Q: What does PBEsol give for Cu5Al3 (P3m1)?
A: The elastic constant C44 is 45.91 GPa, the Poisson's ratio (Hill average) is 0.351, the longitudinal speed of sound in a polycrystal is 5.322 km/s, the transverse speed of sound in a polycrystal is 2.550 km/s and the elastic Debye temperature is 364.1 K.

Task: estimate the PBEsol result for SrAl2P2 (P6_3/mmc).
Answer: elastic constant C44 41.22 GPa, median energy of the optical transitions 3.662 eV, Poisson's ratio (Hill average) 0.232, longitudinal speed of sound in a polycrystal 6.481 km/s, transverse speed of sound in a polycrystal 3.829 km/s and elastic Debye temperature 448.1 K

Task: estimate the PET-MAD-S 1.6 (machine-learned potential) result for ZrTiGe2Se2 (P4mm) (on the lattice of ZrTiSi2Se2).
Answer: elastic constant C44 80.36 GPa, Poisson's ratio (Hill average) 0.228, longitudinal speed of sound in a polycrystal 5.039 km/s, transverse speed of sound in a polycrystal 2.993 km/s and elastic Debye temperature 378.9 K

Q: What does MACE-MPA-0 (machine-learned potential) give for BaYRe4P4 (P4/mmm) (P = 3 GPa)?
A: The elastic constant C44 is 51.05 GPa, the Poisson's ratio (Hill average) is 0.332, the longitudinal speed of sound in a polycrystal is 4.175 km/s, the transverse speed of sound in a polycrystal is 2.096 km/s and the elastic Debye temperature is 265.3 K.

Q: What does r2SCAN give for rock-salt InP?
A: The elastic constant C44 is 33.59 GPa, the Poisson's ratio (Hill average) is 0.290, the longitudinal speed of sound in a polycrystal is 4.902 km/s, the transverse speed of sound in a polycrystal is 2.667 km/s and the elastic Debye temperature is 322.4 K.
When InP (zincblende, F-43m) is measured, the Poisson's ratio is 0.369 (300 K, stress and strain within {111} plane; derived from measured elastic constants, ultrasonic wave velocity), the longitudinal speed of sound is 5.13 km/s (300 K), the transverse speed of sound is 3.103 km/s (300 K, one of two shear modes) and the Debye temperature is 321 K (300 K).

Q: What does PBEsol give for MgPb3Sn2S6 (P3m1)?
A: The elastic constant C44 is 48.67 GPa, the Poisson's ratio (Hill average) is 0.280, the longitudinal speed of sound in a polycrystal is 4.107 km/s, the transverse speed of sound in a polycrystal is 2.271 km/s and the elastic Debye temperature is 262.4 K.

Task: estimate the PET-OMat-S (machine-learned potential) result for Nb4Ga4BiSb3 (I4mm).
Answer: elastic constant C44 77.18 GPa, Poisson's ratio (Hill average) 0.273, longitudinal speed of sound in a polycrystal 4.701 km/s, transverse speed of sound in a polycrystal 2.627 km/s and elastic Debye temperature 321.1 K

Task: estimate the PET-OMat-S (machine-learned potential) result for Sr3Tl (P4/mmm).
Answer: elastic constant C44 10.57 GPa, Poisson's ratio (Hill average) 0.237, longitudinal speed of sound in a polycrystal 2.563 km/s, transverse speed of sound in a polycrystal 1.506 km/s and elastic Debye temperature 139.9 K

Task: estimate the PET-OMat-S (machine-learned potential) result for Pd5CuCd4 (P4/mmm).
Answer: elastic constant C44 66.26 GPa, Poisson's ratio (Hill average) 0.345, longitudinal speed of sound in a polycrystal 4.050 km/s, transverse speed of sound in a polycrystal 1.971 km/s and elastic Debye temperature 257.7 K

Q: What does PET-MAD-S 1.6 (machine-learned potential) give for Ta2SC (P6_3/mmc)?
A: The elastic constant C44 is 118.4 GPa, the Poisson's ratio (Hill average) is 0.275, the longitudinal speed of sound in a polycrystal is 5.151 km/s, the transverse speed of sound in a polycrystal is 2.868 km/s and the elastic Debye temperature is 397.8 K.

Task: estimate the PET-OMAD-S (machine-learned potential) result for LaVS4 (I4_1/a).
Answer: elastic constant C44 13.39 GPa, Poisson's ratio (Hill average) 0.371, longitudinal speed of sound in a polycrystal 4.361 km/s, transverse speed of sound in a polycrystal 1.974 km/s and elastic Debye temperature 233.3 K

Task: estimate the rigid-ion Morse (force field) result for SrAl2ZrO6 (P4/mmm).
Answer: elastic constant C44 124.0 GPa, Poisson's ratio (Hill average) 0.316, longitudinal speed of sound in a polycrystal 7.743 km/s, transverse speed of sound in a polycrystal 4.019 km/s and elastic Debye temperature 618.1 K

Task: estimate the HSE06 result for Sc4CGa2 (I4/mmm) (fixed Y4CGa2 cell).
Answer: elastic constant C44 9.08 GPa, Poisson's ratio (Hill average) 0.043, longitudinal speed of sound in a polycrystal 3.272 km/s, transverse speed of sound in a polycrystal 2.261 km/s and elastic Debye temperature 253.6 K

Task: estimate the PET-OMat-S (machine-learned potential) result for Na3InCl6 (R3).
Answer: elastic constant C44 8.65 GPa, Poisson's ratio (Hill average) 0.324, longitudinal speed of sound in a polycrystal 3.568 km/s, transverse speed of sound in a polycrystal 1.821 km/s and elastic Debye temperature 204.6 K

Task: estimate the PET-OMat-S (machine-learned potential) result for W7Ge (I4/mmm).
Answer: elastic constant C44 112.5 GPa, Poisson's ratio (Hill average) 0.342, longitudinal speed of sound in a polycrystal 4.739 km/s, transverse speed of sound in a polycrystal 2.324 km/s and elastic Debye temperature 308.5 K

Task: estimate the MACE-MPA-0 (machine-learned potential) result for Ca3NiO4 (R-3c).
Answer: elastic constant C44 56.37 GPa, Poisson's ratio (Hill average) 0.274, longitudinal speed of sound in a polycrystal 6.579 km/s, transverse speed of sound in a polycrystal 3.673 km/s and elastic Debye temperature 512.5 K